Within DFT (r2SCAN), a Ga atom (bonded to 4 O; 3.82 Å from the defect) at interstitial H (charge +1; as a hydroxyl; nearest metals Ga at 2.5 Å, Zn at 2.5 Å, Ga at 2.7 Å, Ga at 3.4 Å and In at 3.4 Å) in a-InGaZnO4 model prepared by cooling at 270 K/ps (remark: not checked against measurements; a learned potential made the glass; without the cell's charged background, about 0.2 eV higher per unit of positive charge; with the core hole its sign may differ) is found to have an initial-state Ga 1s binding-energy shift (relative to its element's mean in the defect-free film) of 0.65 eV and an initial-state Ga 1s binding-energy shift (relative to the same atom without the defect) of 0.04 eV.